bare Cu(111) versus methylated amorphous SiO2 (a model of SiOCH), with 2.8 Si-CH3 and 1.4 OH per nm², initial uptake of tricarbonyl(1,3-cyclohexadiene)ruthenium after the inhibitor bis(dimethylamino)dimethylsilane (100 Pa; a full layer wherever it stays), precursor at 10 Pa | transition-state theory on r2SCAN+rVV10 (no better than guessing on published processes) (remark: this method missed its lab check on sticking probabilities; first steps on ideal surfaces, not a film's selectivity; one patch of a glass that a learned potential made; the slab may have a lower form; this approach missed its lab check on selectivity; uptake on SiOCH may be too high) | log10 of the relative uptake rate on Cu(111) versus SiOCH at 150 °C 21.6 | log10 of the relative uptake rate on Cu(111) versus SiOCH at 250 °C 18.3